First-principles data

- IrNiSi2(1 0 0) surface in Pmn21, #31, film 6.9 angstroms in thickness: vdW-DF-cx density of states within about 0.2 eV of the Fermi level 0.534 states/eV per atom